crystal	system	theory	remark	ν̃_harm [1/cm]
Cl-covered Si(001)-2×1	band of the symmetric Si-Cl stretch of Cl bonded to Si (mixed with the motion of the slab's own bonds; Si-Si stretch of Si bonded to three Cl and Si; one mode per cell) at the reacting site after the step SiCl2(g) + Cl* → SiCl3* (at a surface Si atom), 2.4 nm² cell	rev-vdW-DF2	the product may have lower forms; less sure, as it couples to atoms that were held	381